Computed values

Calculations on rhenium at the silicon position in zincblende SiGe (an ordered alloy, charge 0, spin 1/2, about D2d symmetry, nucleus: Si with 4 Ge at 2.40 to 2.41 Å, 3.93 Å from the atom with the most spin, mean of 8 alike) with DD-PBE0 on HSE06 geometries yield an atomic spin population (Voronoi partitioning) of 0.019 electrons.
Calculations on a defect pair of germanium at the lanthanum position and germanium at the lanthanum position in A-type La₂O₃ (charge +1, spin 1/2, about C1 symmetry, nucleus: La with 7 O at 2.34 to 2.76 Å, 3.44 Å from the atom with the most spin, mean of 2 alike) with PBEsol on HSE06 geometries (remark: this charge is never the stable one) yield an atomic spin population (Voronoi partitioning) of 0.005 electrons.
With r2SCAN on HSE06 geometries, we obtain for Sn on Hf's site next to Y on Hf's site in monoclinic HfO2 (space group P21/c) (charge +1, spin 1, about C1 symmetry, nucleus: Hf with 7 O at 2.01 to 2.34 Å, 3.8 Å from the atom with the most spin) an atomic spin population (Voronoi partitioning) of -0.015 electrons.
Calculations on rhenium at the aluminum position in 2H-AlN (charge +2, spin 1, about C3v symmetry, nucleus: Re with 4 N at 1.91 to 1.97 Å, part of the defect and with the most spin) with PBEsol on HSE06 geometries yield an atomic spin population (Voronoi partitioning) of 1.268 electrons.